* (10-10)-oriented CaAg2Ga surface (R-3m), 6.5 Å film: PET-OMat-S (machine-learned potential) surface energy per unit area 0.67 J/m^2